Formula  Symmetry  System  Functional  Remark  Result
TiVGeSi3  C2, no. 5  -  SevenNet-l3i5 (machine-learned potential)  -  energy of formation -0.47 eV/atom
Si  -  nanosheet  PBE+D3(BJ)  doubtful  work function 4.59 eV
AsPN2Cl4  Cm  +4.5% uniaxial strain along [010]  HSE06@PBE  -  theoretical smallest direct gap 4.422 eV
ScAlO3  R3m, no. 160  -  MACE-MPA-0 (machine-learned potential)  -  energy of formation -3.11 eV/atom
PtNi2  Immm, no. 71  -  PBE  -  energy of formation -0.07 eV/atom
InScO3  P63/mmc, no. 194  -  PET-MAD-S 1.6 (machine-learned potential)  -  volume 12.8 Å³/atom
TiNbN2  I41/amd, no. 141  -  LAK  -  theoretical band gap 0.00 eV
ordered InP0.5As0.5  P3m1, no. 156  -  r²SCAN  -  elastic constant C33 119.6 GPa; elastic constant C44 27.52 GPa; Poisson's ratio (Hill average) 0.285; Vickers hardness (empirical estimate) 4.757 GPa; longitudinal speed of sound in a polycrystal 4.517 km/s; transverse speed of sound in a polycrystal 2.475 km/s
ZrAg  R-3m, no. 166  -  PBEsol  -  density of states within about 0.2 eV of the Fermi level 1.025 states/eV per atom; mean Fermi velocity 4.067 10⁵ m/s; energy relative to the P4/nmm structure 215.9 meV/atom
ordered Ta0.5Nb0.5P  Imm2, no. 44  -  PBEsol  doubtful  shear modulus (Hill average) 110.1 GPa; Young's modulus (Hill average) 281.3 GPa; Poisson's ratio (Hill average) 0.278; longitudinal speed of sound in a polycrystal 6.308 km/s; transverse speed of sound in a polycrystal 3.499 km/s; elastic Debye temperature 465.4 K
In2GaAs3  I-4m2  -  PBEsol  doubtful  elastic constant C44 38.63 GPa; Poisson's ratio (Hill average) 0.293; Vickers hardness (empirical estimate) 4.299 GPa; longitudinal speed of sound in a polycrystal 4.201 km/s; transverse speed of sound in a polycrystal 2.274 km/s; elastic Debye temperature 253.9 K
HfNbNO3  P21, no. 4  -  PBEsol  -  elastic Debye temperature 545.6 K